DFT results

MgHfZn$_2$ (space group Fm$\bar{3}$m, cubic), Ga$_{\mathrm{Zn}}$, 1 in 16; r2SCAN meta-GGA; D(E) averaged from about 0.4 eV below to about 0.4 eV above E$_F$ 0.343 states/eV per atom
NbMo (space group Fd$\bar{3}$m, cubic), (111) facet, 11.1 Å film; DFT (PBEsol); workfunction 4.00 eV
Ta$_2$NbVO$_{10}$ (space group Amm2, orthorhombic); r2SCAN meta-GGA; lattice constant a 7.007 Å; b-axis lattice constant 7.034 Å; unit-cell parameter c 9.242 Å
Hf4NbC4N (space group R-3m), Zr substituting for Hf (next to 6 C), 1 in 16; DFT (PBEsol); D(E) averaged from about 0.4 eV below to about 0.4 eV above E$_F$ 0.231 states/eV per atom
LaPd2Ga (space group P63/mmc); DFT (PBEsol); mean atomic volume 19.9 A^3/atom
Mg2CuTeO6 (space group P1), neutral Mg vacancy (6-fold site), 30-atom cell, from the pure elements; r2SCAN meta-GGA; E$_f$ 8.44 eV
CrAu$_8$Ag$_2$ (space group P$\bar{1}$, triclinic), (100) facet, 9.8 Å film; HISS (remark: not the ground state); workfunction 4.78 eV
Y$_7$Pd$_2$S$_2$ (space group Imm2, orthorhombic), (010) facet, 7.4 Å film; r2SCAN+SOC; workfunction 3.52 eV
CrFePd$_2$Pt$_4$ (space group P4/mmm, tetragonal); r2SCAN meta-GGA; net magnetization 1.01 μB/atom
NbW$_3$Mo$_2$ (space group P4/mmm, tetragonal), substitutional vanadium impurity at the tungsten site (next to 8 W), 1 in 12; PET-OMat-S (machine-learned potential); substitution energy -0.28 eV
CsKNa$_2$Te$_2$ (space group P$\bar{3}$m1, trigonal), (10$\bar{1}$0) facet, 4.6 Å film; HSE12; electron affinity (EA) 1.82 eV
Ca3Pt2Ge3 (space group P21/m), neutral Pt interstitial, 32-atom cell, from the pure elements; HSE06 hybrid DFT (remark: doubtful: it includes the strain energy of another functional's geometry); E$_f$ 0.38 eV
HgSb$_2$ (space group I4$_1$/amd, tetragonal), (110) facet, 6.2 Å film; r2SCAN meta-GGA; specific surface energy 0.51 J/m2
ScAgSn (space group P6$_3$mc, hexagonal), (10$\bar{1}$0) facet, 7.9 Å film; TASK; D(E) averaged from about 0.2 eV below to about 0.2 eV above E$_F$ 0.350 states/eV per atom
MnNi$_2$Al$_3$ (space group P4/mmm, tetragonal), (110) facet, 7.9 Å film; r2SCAN meta-GGA; D(E) averaged from about 0.2 eV below to about 0.2 eV above E$_F$ 0.349 states/eV per atom; near-E$_F$ spin polarization -5.92 %; largest local magnetic moment (spin contribution) 3.472 μ_B
RuBiAs (space group P2$_1$/c, monoclinic), (001) facet, 9.0 Å film; HSE06 hybrid DFT; D(E) averaged from about 0.2 eV below to about 0.2 eV above E$_F$ 0.512 states/eV per atom